Computed values

We ran optB88-vdW//r²SCAN+rVV10 on tricarbonyl(cycloheptatriene)molybdenum adsorbed on a full inhibitor layer of trimethoxy(propyl)silane (bound by Si(nPr)(OMe)3 + H* → SiC5H13O2* + CH4O; 2.8 per nm²), less one molecule per cell, on amorphous SiO2 film surface with an areal OH density of 4.1/nm² (1.45 nm² supercell) (remark: not checked against measurements; one patch of a glass that a learned potential made; the slab has a lower form) and found that its molecular adsorption energy (negative if bound) is -1.23 eV.
We ran r²SCAN+rVV10 on tricarbonyl(trimethylenemethane)ruthenium adsorbed on amorphous Al2O3 film surface with an areal OH density of 7.2/nm² (1.11 nm² supercell) (remark: not checked against measurements; one patch of a glass that a learned potential made; the slab has a lower form) and found that its molecular adsorption energy (negative if bound) is -0.78 eV.
We ran r²SCAN+rVV10 on bis(ethylcyclopentadienyl)ruthenium adsorbed on a full inhibitor layer of N,N-dimethylaniline (bound by PhNMe2 → C8H10N* + ½ H2; 2.2 per nm²), less one molecule per cell, on pristine TiN(100) (1.78 nm² supercell) (remark: not checked against measurements; its electronic state is in doubt) and found that its molecular adsorption energy (negative if bound) is -1.37 eV.
We ran r²SCAN+rVV10 on bis(2,4-dimethylpentadienyl)ruthenium adsorbed on a full inhibitor layer of acetylacetone (enol) (bound by Hacac + NH2* → C5H7O2* + NH3; 3.4 per nm²), less one molecule per cell, on amorphous Si3N4 with surface densities of 4.3 NH2 and 4.3 NH per nm² (1.16 nm² supercell) (remark: not checked against measurements; one patch of a glass that a learned potential made; the slab has a lower form) and found that its molecular adsorption energy (negative if bound) is -0.86 eV.
We ran RPBE//r²SCAN+rVV10 on H2O adsorbed on a full inhibitor layer of aniline (bound by aniline → C6H6N* + ½ H2; 1.9 per nm²) on bare Ru(0001) (1.57 nm² cell) (remark: r2SCAN+rVV10 missed its lab check on layers' densities and losses) and found that its molecular adsorption energy (negative if bound) is -0.13 eV.
We ran optB88-vdW//r²SCAN+rVV10 on HfI4 adsorbed on a full inhibitor layer of aniline (bound by aniline + OH* → C6H6N* + H2O; 4.2 per nm²) on amorphous HfO2 film surface with an areal OH density of 6.7/nm² (1.19 nm² supercell) (remark: not checked against measurements; one patch of a glass that a learned potential made) and found that its molecular adsorption energy (negative if bound) is -0.73 eV.
When 1,3-dimethylimidazol-2-ylidene adsorbed on bare W(110) (1.13 nm² cell) is calculated with r²SCAN+rVV10, the molecular adsorption energy (negative if bound) is -4.10 eV.
We ran optB88-vdW//r²SCAN+rVV10 on (diisopropylamino)silane adsorbed on a full inhibitor layer of butanethiol (bound by BuSH → C4H9S* + ½ H2; 6.1 per nm²) on bare Cu(111) (1.48 nm² cell) (remark: not checked against measurements) and found that its molecular adsorption energy (negative if bound) is -0.54 eV.